First-principles data

## amorphous Ga2O3, Ga atom (with a share of the trapped electrons; neighbours O at 1.96, 1.98, 2.01 and 2.16 Å; nearest metal Ga at 2.49 Å; 2.76 Å from the defect) at interstitial H (charge -1; as a hydroxyl; nearest metals Ga at 2.6 Å, Ga at 2.6 Å, Ga at 2.8 Å, Ga at 2.8 Å and Ga at 2.9 Å)
HSE06 ΔSCF on r2SCAN geometries results
remark: not checked against measurements; a learned potential made the glass; metals trap two of the electrons, and in HSE06 such forms are almost never as stable as charge +1; without the cell's charged background, about 0.2 eV higher per unit of positive charge
Ga 2p core-level binding energy shift relative to the Ga average in the defect-free film: -0.46 eV

## a-In-Zn-O (cation ratio In:Zn = 1:2), In atom (bonded to 6 O at 2.13 to 2.26 Å), pristine, quenched model 2
LAK on r2SCAN geometries results
remark: such values missed their lab check, which had only other elements; a learned potential made the glass
quadrupole coupling constant C_Q of ¹¹⁵In: 140 MHz

## HfO₂ + 9.38 at.% Ti (cation basis), orthorhombic Pbca, antipolar, zero stress, one Hf₂₉Ti₃O₆₄ special quasirandom structure (SQS)
HSE06 on r2SCAN+rVV10 geometries results
remark: not checked against measurements
top of the occupied states relative to that of the polar Pca2_1 phase, anion-aligned: -0.11 eV
CBM relative to the polar Pca21 phase's CBM, anion-aligned: -0.11 eV

## gaseous CBrI2, name: bromodiiodomethyl radical
binary-encounter-Bethe (BEB) theory on Hartree-Fock orbitals with an ωB97M-V threshold results
remark: not checked against measurements
maximum total electron-impact ionization cross section: 15.7 Å²
electron energy E_max at peak ionization cross section: 58 eV